Computed values

Ga2AlAs3(010) surface [Imm2, orthorhombic], t_film = 12.1 Å
functional: PET-OMAD-S+D3(BJ) (machine-learned potential)
surface energy: 0.9 J/m2

CsSrBr3(100) surface [Pnma, orthorhombic], t_film = 16.8 Å
functional: PET-OMAD-S (machine-learned potential)
surface energy: 0.2 J/m2

PtNiAl2(100) surface [P21, monoclinic], t_film = 4.7 Å
functional: PET-OMat-S (machine-learned potential)
surface energy: 1.5 J/m2

fluorite-type CoSi2(111) surface [Fm-3m, cubic], t_film = 15.5 Å
functional: LDA
remark: doubtful: it includes the strain energy of another functional's geometry
surface energy: 1.7 J/m2

B1 CsCl(001) surface, t_film = 6.9 Å
functional: PET-OMat-S (machine-learned potential)
surface energy: 0.1 J/m2

TiNbO4 [Cmmm], (100) surface, 13.2 Å film
functional: GGA-PBE
remark: doubtful: it includes the strain energy of another functional's geometry
surface energy: 0.4 J/m2

In2WO6(001) surface [P42/mnm, tetragonal], t_film = 19.3 Å
functional: r²SCAN
surface energy: 1.4 J/m2

KNaGe7(11-20) surface [P3m1, trigonal], t_film = 12.6 Å
functional: GGA-PBE
surface energy: 0.2 J/m2

hcp Ag [P63/mmc], (0001) surface, 4.7 Å film
functional: SCC-DFTB (tight binding)
surface energy: 1.0 J/m2
lab value: Ag (Fm-3m): mean surface energy = 1.14 J/m² (crystal-vapor)

ordered MgSn0.5Si0.5N2(100) surface [I-4, tetragonal], t_film = 7.1 Å
functional: PET-MAD-S 1.6+D3(BJ) (machine-learned potential)
surface energy: 3.4 J/m2

rhombohedral In2O3(0001) surface, t_film = 12.1 Å
functional: GGA-PBEsol
surface energy: 1.2 J/m2

SrCdAlSi2(11-20) surface [P3m1, trigonal], t_film = 8.6 Å
functional: PET-OMat-S (machine-learned potential)
surface energy: 0.6 J/m2

orthorhombic perovskite BaZrS3(100) surface, t_film = 3.5 Å
functional: GGA-PBEsol
surface energy: 0.9 J/m2

marcasite-type RuSb2(010) surface, t_film = 16.7 Å
functional: GGA-PBE
remark: doubtful: it includes the strain energy of another functional's geometry
surface energy: 1.2 J/m2

2H-InAs(10-10) surface, t_film = 14.9 Å
functional: GGA-PBE
remark: doubtful: it includes the strain energy of another functional's geometry
surface energy: 0.4 J/m2
lab value: InAs (F-43m): surface energy = 0.43 J/m² (single crystal, (110) face, indentation)

LaIrP(110) surface [I41md, tetragonal], t_film = 5.8 Å
functional: PET-OMat-S (machine-learned potential)
surface energy: 1.0 J/m2

WMo2Si6 [C222], (001) surface, 13.2 Å film
functional: PET-MAD-S 1.6 (machine-learned potential)
surface energy: 1.8 J/m2

scheelite-type CaZnF4(001) surface, t_film = 11.2 Å
functional: LDA
remark: doubtful: it includes the strain energy of another functional's geometry
surface energy: 0.7 J/m2

CdZn4STe4 [Imm2], (100) surface, 4.3 Å film
functional: GGA-PBE
surface energy: 0.2 J/m2

rutile-type CrO2(100) surface, t_film = 11.0 Å
functional: GGA-PBEsol
surface energy: 1.2 J/m2

rock-salt BaO [Fm-3m], (110) surface, 5.9 Å film
functional: GGA-PBEsol
surface energy: 1.0 J/m2

ZrTiN2 [C2/m], (010) surface, 9.3 Å film
functional: PET-OMat-S (machine-learned potential)
surface energy: 2.3 J/m2

NaBeAs(11-20) surface [P63/mmc, hexagonal], t_film = 7.6 Å
functional: PET-OMat-S (machine-learned potential)
surface energy: 0.8 J/m2

Ba2IrO4 [I4/mmm], (001) surface, 6.5 Å film
functional: PET-OMAD-S (machine-learned potential)
surface energy: 0.5 J/m2

NbWMo(010) surface [Fmm2, orthorhombic], t_film = 11.3 Å
functional: r²SCAN
surface energy: 3.0 J/m2

ordered Sc0.5Al0.5N(110) surface [P4/mmm, tetragonal], t_film = 17.2 Å
functional: GGA-PBE
remark: doubtful: it includes the strain energy of another functional's geometry
surface energy: 0.9 J/m2

mohite (Cu2SnS3), (010)-oriented surface, t_film = 5.7 Å
functional: r²SCAN
remark: doubtful: it includes the strain energy of another functional's geometry
surface energy: 0.5 J/m2

2H-GaP(10-10) surface, t_film = 10.0 Å
functional: r2SCAN+D3(BJ)
remark: doubtful: it includes the strain energy of another functional's geometry
surface energy: 0.9 J/m2
lab value: GaP (F-43m): surface energy = 2.6 J/m² (single crystal, (100) face, indentation bend fracture)

La3Y(0001) surface [P63/mmc, hexagonal], t_film = 6.0 Å
functional: PET-OMAD-S (machine-learned potential)
surface energy: 0.5 J/m2

Ca2CuO2Cl2(100) surface [I4/mmm, tetragonal], t_film = 9.6 Å
functional: GGA-PBE
surface energy: 0.9 J/m2

ZrTiNbN3(010) surface [Imm2, orthorhombic], t_film = 4.4 Å
functional: rev-vdW-DF2
remark: doubtful: it includes the strain energy of another functional's geometry
surface energy: 1.6 J/m2

B2 ScRu(110) surface [Pm-3m, cubic], t_film = 11.2 Å
functional: GGA-PBEsol
surface energy: 2.0 J/m2